Calculated properties

| Formula | Space group | System | Theory | Remark | ΔEf [eV/atom] |
|---|---|---|---|---|---|
| BiSb3Se2Te4 | - | two-dimensional crystal | PBEsol | - | -0.15 |
| PTe2TiZr | R3m, no. 160 | two-dimensional crystal, 1-layer-thick film | MACE-MPA-0 (machine-learned potential) | doubtful: it includes the strain energy of another functional's geometry | -1.04 |